{"compound": "(101) AgCuInGaTe4 surface", "space_group": "I-4, No. 82", "system": "terminated by Te over Ga, from the bulk band edges", "method": "r2SCAN+rVV10", "ionization potential [eV]": 5.03}
{"compound": "ZnAlAsS", "space_group": "R3m, No. 160", "system": "sulfur-on-arsenic antisite defect, in the growth environment that most promotes this defect", "method": "r2SCAN with HSE06 band edges", "formation energy with Fermi level at valence band top (charge +1) [eV]": -0.80, "formation energy with Fermi level at valence band top (charge 0) [eV]": 1.44, "formation energy with Fermi level at valence band top (charge -1) [eV]": 3.79}
{"compound": "hexagonal lanthanum oxide", "space_group": "P-3m1, No. 164", "system": "interstitial ruthenium diffusion, q=+2", "method": "HSE06 hybrid DFT", "remark": "If the spin changes on the way, to 2 unpaired electrons, the barrier in r2SCAN could be as low as 2.71 eV; If the spin changes on the way, to 2 unpaired electrons, the barrier in HSE06 could be as low as 2.69 eV", "migration barrier (within the (0 0 1) plane) [eV]": 3.24}
{"compound": "Cu2ZnSiSe4", "space_group": "Pmn21", "system": "P on Si's site", "method": "HSE06 hybrid DFT", "zero phonon line (hole capture at charge 0) [eV]": 0.97, "relaxation energy (hole capture at charge 0) [eV]": 0.38, "mean phonon energy (hole capture at charge 0) [meV]": 23, "lower bound on the Huang Rhys factor (hole capture at charge 0)": 16.6, "classical barrier to nonradiative capture (hole capture at charge 0) [eV]": 0.24, "emission peak if radiative (hole capture at charge 0) [eV]": 0.59}